compound & theory & interface separation energy [J/m^2] & shortest interatomic distance across the interface [Å] & dipole potential step across the interface [eV] \\
\hline
trigonal AlPO$_{4}$(10$\bar{1}$0)/monoclinic HfZrO$_{4}$(10$\bar{2}$) [ferroelectric hafnia (210)] interface & r2SCAN+rVV10 & 1.34 & 1.70 & 1.19 \\